cubic BAs, C hopping between interstitial positions, path: the lowest for long-range travel, charge 0 by r2SCAN meta-GGA (remark: a change of spin could lower the barrier; not checked against measurements) -> energy barrier to migration with the cell volume changed hydrostatically by -1.5% 1.060 eV, energy barrier to migration with the cell volume changed hydrostatically by +1.5% 1.049 eV, activation energy for migration in the most favorable orientation, (001) biaxial strain of -2% 1.371 eV, activation energy for migration in the most favorable orientation, (001) biaxial strain of +2% 1.175 eV, diffusion barrier for the most favourable orientation under uniaxial [110] loading, strain -1% 1.163 eV, diffusion barrier for the most favourable orientation under uniaxial [110] loading, strain +1% 1.018 eV
C-type Y2O3, Mn hopping between interstitial positions, path: the lowest for long-range travel, charge +3 by r2SCAN meta-GGA (remark: depends on the cell's size; a rival form or path lies close; the supercell may bias an open shell's anisotropy; not checked against measurements) -> energy barrier to migration with the cell volume changed hydrostatically by -1.5% 0.983 eV, energy barrier to migration with the cell volume changed hydrostatically by +1.5% 1.097 eV, activation energy for migration in the most favorable orientation, (001) biaxial strain of -2% 0.769 eV, activation energy for migration in the most favorable orientation, (001) biaxial strain of +2% 0.828 eV, diffusion barrier for the most favourable orientation under uniaxial [110] loading, strain -1% 0.963 eV, diffusion barrier for the most favourable orientation under uniaxial [110] loading, strain +1% 0.939 eV
Ni (space group Fm-3m), Ge migration by the vacancy mechanism, path: the lowest for long-range travel, on Ni's site, paired with a vacancy of Ni by RPBE (remark: this method missed its lab check) -> energy barrier to migration with the cell volume changed hydrostatically by -1.5% 1.102 eV, energy barrier to migration with the cell volume changed hydrostatically by +1.5% 1.034 eV, activation energy for migration in the most favorable orientation, (111) biaxial strain of -2% 1.104 eV, activation energy for migration in the most favorable orientation, (111) biaxial strain of +2% 0.982 eV, diffusion barrier for the most favourable orientation under uniaxial [100] loading, strain -1% 1.040 eV, diffusion barrier for the most favourable orientation under uniaxial [100] loading, strain +1% 0.996 eV
wurtzite BeO (space group P63mc), Br migration by the interstitial mechanism, path: the lowest for long-range travel within one plane, charge +1 by r2SCAN meta-GGA (remark: a rival form or path lies close; not checked against measurements) -> energy barrier to migration with the cell volume changed hydrostatically by -1.5% 2.107 eV, energy barrier to migration with the cell volume changed hydrostatically by +1.5% 2.135 eV, Em at -2% biaxial (001) in-plane strain 2.157 eV, Em at +2% biaxial (001) in-plane strain 2.091 eV, diffusion barrier for the most favourable orientation under uniaxial [100] loading, strain -1% 2.170 eV, diffusion barrier for the most favourable orientation under uniaxial [100] loading, strain +1% 2.099 eV
alpha-quartz GeO2 (space group P3121), La migration by the interstitial mechanism, path: the lowest for long-range travel along one line, charge +3 by r2SCAN meta-GGA (remark: a rival form or path lies close; depends on the cell's size; not checked against measurements) -> energy barrier to migration with the cell volume changed hydrostatically by -1.5% 0.357 eV, energy barrier to migration with the cell volume changed hydrostatically by +1.5% 0.372 eV, Em at -2% biaxial (001) in-plane strain 0.378 eV, Em at +2% biaxial (001) in-plane strain 0.332 eV, diffusion barrier for the most favourable orientation under uniaxial [100] loading, strain -1% 0.405 eV, diffusion barrier for the most favourable orientation under uniaxial [100] loading, strain +1% 0.305 eV
GaAs, V_{As}-mediated S_{As} diffusion, path: the lowest for long-range travel, charge -2 by r2SCAN meta-GGA (remark: a rival form or path lies close; this method missed its lab check) -> energy barrier to migration with the cell volume changed hydrostatically by -1.5% 3.056 eV, energy barrier to migration with the cell volume changed hydrostatically by +1.5% 3.193 eV, activation energy for migration in the most favorable orientation, (001) biaxial strain of -2% 2.902 eV, activation energy for migration in the most favorable orientation, (001) biaxial strain of +2% 3.076 eV, diffusion barrier for the most favourable orientation under uniaxial [110] loading, strain -1% 3.030 eV, diffusion barrier for the most favourable orientation under uniaxial [110] loading, strain +1% 3.066 eV
anatase TiO2 (space group I41/amd), Hf migration by the interstitial mechanism, path: the lowest for long-range travel, charge +4 by r2SCAN meta-GGA (remark: not checked against measurements) -> energy barrier to migration with the cell volume changed hydrostatically by -1.5% 1.983 eV, energy barrier to migration with the cell volume changed hydrostatically by +1.5% 2.073 eV, Em at -2% biaxial (001) in-plane strain 1.954 eV, Em at +2% biaxial (001) in-plane strain 2.071 eV, diffusion barrier for the most favourable orientation under uniaxial [100] loading, strain -1% 1.902 eV, diffusion barrier for the most favourable orientation under uniaxial [100] loading, strain +1% 1.942 eV